Computed values

antipolar Pbca-Hf0.5Zr0.5O2 with 3.12% of the host cations replaced by magnesium and 1.56% of the oxygen sites left vacant to compensate, Zr16Hf15MgO63 SQS supercell, one configuration, matched to the polar phase's (111) plane at +3% biaxial strain, own lowest-energy orientation / r2SCAN+rVV10 / mean Bader charge of Mg 1.77 e / mean Bader charge of Hf 2.73 e / mean Bader charge of Zr 2.69 e / mean Bader charge of O -1.36 e
polar orthorhombic (Pca21) HfO2 with Mg on 3.12% of the cation sites and compensating vacancies on 1.56% of the O sites, (111) film, εxx = εyy = +1%, single SQS cell (Hf31MgO63) / r2SCAN+rVV10 / mean Bader charge of Mg 1.77 e / mean Bader charge of Hf 2.73 e / mean Bader charge of O -1.37 e